Computed values

Si(100)-(2×1), with one H on each dimer atom, then modified (H replaced by F: 6.8 per nm²), recoil ejection of SiF from the surface, kick along the outward normal to the group SiF as a whole, which has 3 Si-Si bonds to the surface and whose Si lies 1.51 Å below the highest atom, 1.18 nm² cell at 0 K by RPBE on r²SCAN geometries (remark: the same calculation in r2SCAN missed its lab check on differences between elements' cohesive energies) => neutral SiF removal energy at frozen geometry 5.46 eV
initially bare TiN(100), then modified (added F: 22.4 per nm²), recoil ejection of F from the surface, kick along the outward normal to the F atom, which has 1 F-Ti bond to the surface and is outermost, 0.71 nm² cell at 0 K by r2SCAN (remark: not checked against measurements) => energy cost of removing a neutral fluorine atom with all atomic positions fixed 5.32 eV
HfO₂(1̄11) (monoclinic, clean surface), recoil ejection of O from the surface, O atom 0.46 Å below the topmost atom, with 3 O-Hf bonds to the surface, recoil along the outward surface normal, 1.31 nm² cell, 0 K by r2SCAN (remark: not checked against measurements) => energy cost of removing a neutral oxygen atom with all atomic positions fixed 9.71 eV
rearranged form of bare β-Si3N4(0001), recoil ejection of N from the surface, N atom 0.46 Å below the topmost atom, with 3 N-Si bonds to the surface, recoil along the outward surface normal, 1.50 nm² cell, 0 K by HSE06 on r²SCAN geometries (remark: not checked against measurements) => energy cost of removing a neutral nitrogen atom with all atomic positions fixed 9.46 eV
α-cristobalite SiO2(101) with 4.9 Cl per nm², recoil ejection of O from the surface, kick along the outward normal to the O atom, which has 2 O-Si bonds to the surface and lies 1.87 Å below the highest atom, 1.63 nm² cell at 0 K by PBEsol on r²SCAN geometries (remark: not checked against measurements) => energy cost of removing a neutral oxygen atom with all atomic positions fixed 9.56 eV
Si0.5Ge0.5(100)-(2×1), with one H on each dimer atom, then modified (H replaced by F: 3.3 per nm²), recoil ejection of F from the surface, F recoil perpendicular to and away from the surface, outermost site, 1 F–Si surface bond, cell area 1.22 nm², 0 K by PBEsol on r²SCAN geometries (remark: not checked against measurements) => energy cost of removing a neutral fluorine atom with all atomic positions fixed 6.20 eV
(0001)-oriented ruthenium with 1.3 × 10¹⁴ chlorine atoms/cm² added to its bare surface, recoil ejection of Cl from the surface, outward normal impulse on an outermost chlorine atom bound to the surface via 3 ruthenium neighbors, 0.76 nm² simulation cell at 0 K by PBEsol on r²SCAN geometries (remark: the same calculation in r2SCAN missed its lab check on differences between elements' cohesive energies) => energy cost of removing a neutral chlorine atom with all atomic positions fixed 4.28 eV
(110)-oriented tungsten with 3.5 × 10¹⁴ chlorine atoms/cm² added to its bare surface, recoil ejection of Cl from the surface, outward normal impulse on an outermost chlorine atom bound to the surface via 3 tungsten neighbors, 0.85 nm² simulation cell at 0 K by r²SCAN+rVV10 on r²SCAN geometries (remark: the same calculation in r2SCAN missed its lab check on differences between elements' cohesive energies) => energy cost of removing a neutral chlorine atom with all atomic positions fixed 4.47 eV